Calculated properties

## rhombohedral Bi₂HgTe₄ [R-3m]
rev-vdW-DF2 results
computed band gap: 0.0 eV

## NiSiP2 [P-4m2]
r2SCAN results
formation energy: -0.3 eV per atom

## monoclinic LaBi₂Te₂I₅ [Pm]
HSE06 with spin-orbit coupling results
Rashba coefficient of the conduction edge in HSE06: 2.73 eV Å
share of the conduction edge's spins on one axis in HSE06: 51 %
overall share of the conduction edge's spins on one axis in HSE06: 50 %
valley splitting of the valence edge in HSE06: 0.000 meV
excess of the least direct gap over the band gap with spin-orbit coupling in HSE06: 0.03 eV

## BaTa2S4 [Pmm2]
r2SCAN+rVV10 results
density: 6.82 g/cm³
cohesive energy: 6.10 eV/atom

## monoclinic Rb₂Li₂HfSe₄ [C2/m]
r2SCAN results
electronic permittivity by r2SCAN: 5.17

## cubic BeAs [F-43m]
r2SCAN+rVV10 results
net magnetic moment: 0.0 μB per atom

## rhombohedral GaI₃Cl₆ [R-3]
rev-vdW-DF2 results
volume: 30 Å³ per atom

## tetragonal YBiTe [P4/nmm]
rev-vdW-DF2 results
volume: 30 Å³ per atom